formula & case & theory & remark & static sublimation energy without vibrational contributions [kJ mol⁻¹] & Δ_subH at 298 K [kJ mol⁻¹] \\
\hline
the sublimation 1/2 La2(OtBu)2(C5H5)4(s) → LaC14H19O(g) & molecular crystal, space group P21/c, 2 formula units per primitive cell, hypothetical packing copied from the Er analogue & r2SCAN+rVV10//rev-vdW-DF2 & the same calculation in rev-vdW-DF2 missed its lab check on differences between like compounds & 193.6 & 186.0 \\